Computed values

| Crystal | Space group | System | Method | Highest phonon energy ħω_max [meV] |
|---|---|---|---|---|
| B2 YbZn | Pm-3m | - | r2SCAN | 17 |
| Sc2TiN3 | I4/mmm | - | r2SCAN | 83 |
| Pd1 Ru2 Sc3 | P4/mmm, No. 123 | - | r2SCAN | 40 |
| rhombohedral BTO | R3m, No. 160 | electrons in the conduction band | PBEsol on HSE06 bands + spin-orbit coupling | 94 |
| Cu2 In1 Tm1 | Fm-3m, No. 225 | - | r2SCAN | 21 |
| Cu16 Mg6 Si7 | Fm-3m, No. 225 | - | r2SCAN | 51 |
| Ag1 Pr1 Sb2 | P4/nmm, No. 129 | - | r2SCAN | 19 |
| B2 AuZn | Pm-3m | - | r2SCAN | 21 |